DFT results

Compound & Space group & Case & Theory & Remark & Result \\
\hline
Ba2SrRuO6 & I4/m & (100) surface, ending in O over O and Ba2SrRuO2 & DFT (r2SCAN) & - & azimuthally averaged tensile surface stress 0.6 N/m \\
orthorhombic LuAP & - & (001) surface plane, terminated by 2 O over O, from the bulk band edges & DFT (r2SCAN) & - & E_vac − E_CBM 0.10 eV \\
ZrIr₀.₂₅Mn₀.₇₅Ge & Pnma & configurationally random alloy & DFT (r2SCAN) & - & formation energy -0.77 eV/atom \\
low-temperature Ag₇PS₆ argyrodite & - & point defect Cd_Ag, 12b position, fractional coordinates 0.02, 0.35, 0.32, optimal growth conditions for forming the defect & r2SCAN with HSE06 band edges & further charges may be stable & defect formation energy at the valence band maximum (q = +1) -0.70 eV; defect formation energy at the valence band maximum (q = -1) 3.04 eV \\